{"formula": "the gas-phase protolysis CoCp(CO)2 + HCOOH → Co(HCOO)(CO)2 + CpH", "xc": "ωB97M-V//ωB97X-D3(BJ)", "remark": "this method missed its lab check on transition metals' reaction enthalpies", "ΔrH(298 K) [kJ mol⁻¹]": 46.1, "ΔG_rxn (100 °C, 1 bar) [kJ mol⁻¹]": 32.4, "ΔG_rxn (200 °C, 1 bar) [kJ mol⁻¹]": 29.0, "ΔG_rxn (300 °C, 1 bar) [kJ mol⁻¹]": 25.6, "ΔG_rxn (400 °C, 1 bar) [kJ mol⁻¹]": 22.2}
{"formula": "the gas-phase reaction Sc(acac)3 + H2O → Sc(OH)(acac)2 + Hacac", "case": "acac: acetylacetonato", "xc": "ωB97M(2)//PBE0-D3(BJ)", "remark": "not checked against measurements", "ΔH_rxn at 298 K [kJ mol⁻¹]": 88.5}